Si: silicon with 1 As and 1 Sb added, and 3 Si removed, in charge state −1, structure 33726e by PBEsol => E_rel (start = 0) 0.23 eV